Calculated properties

Formula  Case  Functional  Remark  Core-level Hf 4f binding-energy shift (relative to the same atom without the defect) [eV]
monoclinic HfO2(001) film on an amorphous SiO2 substrate  Hf atom (bonded to 6 O at 1.90 to 2.42 Å; 2.1 Å from the defect's centre; 1.5 Å into the monoclinic HfO2 from the interface) at an O vacancy (charge 0; 3.4 Å into the monoclinic HfO2 from the interface) in a stack  r2SCAN ΔSCF on HSE06 geometries  atoms' shifts narrowly missed their lab check; one small model of the interface; the frozen core made Hf's shifts 21% too large in test molecules  -0.84